HSE06 gives TiNb4 [C2/m] (+1.6% [100] uniaxial strain) a mean density of states in a window of roughly ±0.2 eV centred on E_F of 0.994 states/eV per atom, a strain-induced change in total energy of 2.069 meV/atom and a stress along the uniaxial loading direction (positive for tension) of 2.588 GPa.

r²SCAN+rVV10 predicts that Mg3La3IrPd2 [P-62m] has a mean density of states in a window of roughly ±0.2 eV centred on E_F of 0.652 states/eV per atom.

HLE17 predicts that Sc3Ru4Zn [R-3m] has a mean density of states in a window of roughly ±0.2 eV centred on E_F of 0.654 states/eV per atom.

PBEsol gives Mg2Sc6O [Fm-3m] (-1.5% biaxial strain in the (110) plane) a mean density of states in a window of roughly ±0.2 eV centred on E_F of 1.064 states/eV per atom, a strain-induced change in total energy of 4.359 meV/atom and an average in-plane stress (tensile positive) of -2.358 GPa.

r²SCAN+SOC gives BaAg2ZnSn [Imm2] a mean density of states in a window of roughly ±0.2 eV centred on E_F of 0.327 states/eV per atom.

r²SCAN+SOC gives ordered In2Se0.5S0.5 [Amm2] ((001) in-plane biaxial strain of +1%) a mean density of states in a window of roughly ±0.2 eV centred on E_F of 0.208 states/eV per atom.

LAK gives La4Ag3Au [P4/mmm] (under 1 GPa pressure) a mean density of states in a window of roughly ±0.2 eV centred on E_F of 0.960 states/eV per atom.

AM05 predicts that CaPd5AlGa [I4mm] has a mean density of states in a window of roughly ±0.2 eV centred on E_F of 0.362 states/eV per atom.

vdW-DF-cx gives ordered SbGaS0.5Se2.5 [P-3m1] (-0.5% [11-20] uniaxial strain) a mean density of states in a window of roughly ±0.2 eV centred on E_F of 0.160 states/eV per atom.

r²SCAN predicts that NbCo4Mo5 [P4/mmm] (in the NbW4Mo5 lattice) has a mean density of states in a window of roughly ±0.2 eV centred on E_F of 0.794 states/eV per atom, a degree of spin polarisation around E_F of 24.51 % and a maximum local spin moment of 1.935 μB.

PBEsol predicts that LiNi2As2 [I4/mmm] has a mean density of states in a window of roughly ±0.2 eV centred on E_F of 0.558 states/eV per atom.

LDA predicts that Ti5WRu4 [P4/mmm] has a mean density of states in a window of roughly ±0.2 eV centred on E_F of 0.508 states/eV per atom.